When the transition state for diffusion of C into the ferromagnetic Ni(111) surface (2.1 C atoms/nm², between its most stable site on the surface and that up to 2.15 Å deep) is calculated with rev-vdW-DF2, the frequency ν of the softer of the two C vibrations perpendicular to the diffusion path, host held fixed is 772 1/cm and the higher of the two C vibrational frequencies perpendicular to the path (host atoms fixed) is 809 1/cm.
When one additional C atom incorporated in an amorphous Ru70Ta30 matrix (in one cell, at the most stable site, with nearby atoms Ru 1.98, Ru 2.01, Ru 2.12, Ru 2.14, Ta 2.15, Ta 2.31 Å away) is calculated with r2SCAN meta-GGA (remark: a learned potential made the glass), the lowest of the three normal-mode frequencies of carbon in a rigid host is 423 1/cm, the intermediate of the three vibrational eigenfrequencies of the C atom in a static host is 593 1/cm and the highest of the three C vibrational frequencies with host atoms fixed is 702 1/cm.